crystal, symmetry, system, method, remark, Si-Se bond length (most elongated bond of this type) under a shear strain of 33.2% [Å], Si-Se bond length (most elongated bond of this type) under a shear strain of 36.8% [Å], Si-Se bond length (most elongated bond of this type) under a shear strain of 37.6% [Å], Si-Se bond length (most elongated bond of this type) under a shear strain of 38.5% [Å], Si-Se bond length (most elongated bond of this type) under a shear strain of 39.4% [Å], Si-Se bond length (most elongated bond of this type) under a shear strain of 40.2% [Å]
Si (silicon), Fd-3m, "ordered alloy with Se substituting for 1 of 16 Si atoms, neutral Si15Se supercell, space group R3m, (111)[11-2] shear, all other stress components relaxed", DFT (r2SCAN), "the structure may change to another form before the highest stress; the cell distorts with no load, and only one orientation of that was followed; a metastable form, as the cell has a lower one with no load", 2.615, 2.838, 2.908, 2.954, 2.989, 3.027